First-principles data

r2SCAN predicts that a (112)-oriented tetragonal Mo5Ge3 surface [No. 140] has a surface energy γ of 1.81 J/m^2.
r2SCAN gives a (010)-oriented monoclinic CrWTa5C5 surface [No. 8] a surface energy γ of 2.12 J/m^2.
r2SCAN predicts that a (011)-oriented triclinic OsHf16Zn15O48 surface [No. 1] (remark: perhaps lowered by a distortion) has a surface energy γ of 1.65 J/m^2.
r²SCAN+D4 predicts that a (010)-oriented triclinic LiC32O4N2H33 surface [No. 1] (remark: may be polar) has a surface energy γ of 0.13 J/m^2.
r2SCAN gives the (011) surface of Ag4AuRu3(SO4)8 [P-1] (remark: perhaps lowered by a distortion) a surface energy γ of 0.37 J/m^2.
r2SCAN gives a (131)-oriented monoclinic Mo4Nb2C5 surface [No. 12] a surface energy γ of 1.56 J/m^2.
r2SCAN gives the (101) surface of Mn2Ni3Ga [I4/mmm] a surface energy γ of 2.07 J/m^2.
r²SCAN+rVV10 gives a (001)-oriented triclinic ZnMgCuTe3 surface [No. 2] a surface energy γ of 0.35 J/m^2.
r2SCAN predicts that a (105)-oriented tetragonal Sc3LiO4 surface [No. 139] has a surface energy γ of 1.47 J/m^2.
r2SCAN gives a (100)-oriented L10 IrTa surface a surface energy γ of 3.09 J/m^2.
r2SCAN predicts that a (100)-oriented monoclinic Ga7AgGd8O24 surface [No. 14] has a surface energy γ of 1.13 J/m^2.
r2SCAN predicts that the (111) surface of Hf2TiSi2 [P4/mbm] has a surface energy γ of 2.24 J/m^2.
PBEsol predicts that the (11-22) surface of CuBe3AlO5 [P63mc] (remark: may be polar) has a surface energy γ of 1.84 J/m^2.
r²SCAN+rVV10 predicts that a (021)-oriented monoclinic NbTe2I2 surface [No. 12] has a surface energy γ of 0.20 J/m^2.
r2SCAN gives a (121)-oriented orthorhombic Co3NbTa2Si3 surface [No. 62] (non-spin-polarized) a surface energy γ of 2.90 J/m^2.
r2SCAN predicts that the (112) surface of Co2B [I4/mcm] has a surface energy γ of 2.77 J/m^2.
r²SCAN+rVV10 gives a (101)-oriented tetragonal Pt5NbSi2 surface [No. 124] a surface energy γ of 1.69 J/m^2.
r²SCAN+rVV10 predicts that a (10-1)-oriented monoclinic HfMgAc2Te6 surface [No. 14] (remark: may be polar) has a surface energy γ of 0.69 J/m^2.
r2SCAN gives a (100)-oriented orthorhombic Cu3Bi2YO3Se3 surface [No. 59] a surface energy γ of 0.55 J/m^2.
PBEsol predicts that a (111) slab of orthorhombic Na2O2 (disodium peroxide) [No. 64] has a surface energy γ of 0.38 J/m^2.
r²SCAN+rVV10 predicts that the (100) surface of PtRuP8F24 [C2] (remark: perhaps lowered by a distortion) has a surface energy γ of 0.10 J/m^2.
r²SCAN+rVV10 predicts that a (301)-oriented monoclinic Be4CdTe5 surface [No. 4] has a surface energy γ of 0.46 J/m^2.
r2SCAN gives a (11-1)-oriented monoclinic Ti2Ga2O7 surface [No. 15] (remark: perhaps lowered by a distortion) a surface energy γ of 0.80 J/m^2.
r2SCAN predicts that a (10-11)-oriented hexagonal Mn6Sr5KO18 surface [No. 193] has a surface energy γ of 1.16 J/m^2.